{"compound": "Ba3CdF8", "space_group": "Pm, monoclinic", "method": "PBEsol", "shortest distance from Ba to its first shell of neighbours [Å]": 2.488, "longest distance from Ba to its first shell of neighbours [Å]": 3.019}
{"compound": "BaLa2TiO6", "space_group": "R32", "system": "at 4 GPa", "method": "PBE", "remark": "doubtful", "shortest distance from Ba to its first shell of neighbours [Å]": 2.469, "longest distance from Ba to its first shell of neighbours [Å]": 2.469}